Formula & System & Functional & Remark & Result \\
\hline
monoclinic P21/c Hf0.5Zr0.5O2 with 6.25% cation-site Sc doping and 1.56% of O sites vacant for charge compensation & in-plane cell vectors of the polar phase's (001) plane scaled by -3% biaxial strain, own orientation of lowest energy, one special quasi-random Hf15Zr15Sc2O63 cell & DFT-LDA & not checked against measurements & shortest pseudocubic lattice parameter 4.846 Å; intermediate-length cell edge in the pseudocubic setting 5.031 Å; maximum pseudocubic lattice parameter 5.354 Å \\
single gas-phase pair of neutral H and Cu atoms & vs. E_cm, classical scattering on the repulsive part of V(r), lowest state found & scalar-relativistic CCSD(T) & not checked against measurements & MTCS at 100 eV 0.710 Å²; MTCS at 300 eV 0.340 Å²; MTCS at 1000 eV 0.125 Å²; MTCS at 3000 eV 0.0378 Å² \\